compound	symmetry	case	method	remark	result
In4Ga4Se5S3	-	sheet	GGA-PBE	-	formation energy -0.56 eV/atom
Ga3Al3N5P	P3m1	Mg substituting for Al (site 2 of 3), 1 in 9	PET-OMat-S (machine-learned potential)	-	substitution energy 1.13 eV
(010)-oriented GeO₄Si surface	No. 65	6.1 Å thick	GGA-PBEsol	-	surface energy 0.91 J/m2
CdMnSSe	R3m	-	LDA	not the ground state; doubtful: it includes the strain energy of another functional's geometry	formation energy -0.45 eV/atom
HfN₂Zr	No. 123	-	GGA-PBE	-	density of states within about 0.4 eV of the Fermi level 0.303 states/eV per atom
ZnCl2	P42/nmc	sheet, 3 layers	PET-OMAD-S+D3(BJ) (machine-learned potential)	-	cleavage energy 0.27 J/m2
(112̄0)-oriented As₃Ga₅P₂ surface	No. 160	7.9 Å thick	GGA-PBEsol	-	mean distance to the nearest neighbour 2.382 Å; distance between the film's outermost nuclei 6.589 Å; shortest distance between two atoms 2.320 Å
In2GaAlSb4	Pmm2	Mg substituting for In, 1 in 8	GGA-PBEsol	-	substitution energy -0.03 eV
(110)-oriented CuY surface	No. 221	4.8 Å thick	LDA	-	work function 3.35 eV
Co2P	Pnma	(001) surface, 6.5 Å film	PET-OMat-S (machine-learned potential)	-	surface energy 1.82 J/m2
tin monosulfide (SnS)	No. 62	(010) surface, 6.0 Å thick	MACE-MPA-0 (machine-learned potential)	-	surface energy 0.41 J/m2
(010)-oriented As₂Ga₃Sb surface	No. 44	18.8 Å thick	HSE06+D3(BJ)	-	calculated band gap 1.05 eV
GaInN₃Sc	No. 156	-	PET-OMat-S+D3(BJ) (machine-learned potential)	without LO-TO splitting	highest zone-center phonon frequency 615 cm-1
BiIn₂Sb	No. 99	Te dopant on a Bi site, 1 of 8 replaced	PBE+D3(BJ)	doubtful	density of states within about 0.4 eV of the Fermi level 0.297 states/eV per atom
PtS₄Sn	No. 10	-	r²SCAN+rVV10+SOC	-	calculated smallest direct gap 1.300 eV
N₃NbTa₂	No. 174	neutral Nb antisite on the Ta site (6-fold site), 36-atom supercell, referenced to the pure elements	revPBE	doubtful: it includes the strain energy of another functional's geometry	formation energy 0.04 eV